Computed values

formula  space group  functional  ε_elec from r2SCAN
H2 Hf1 O6 P2  P21/c  DFT-r2SCAN  2.89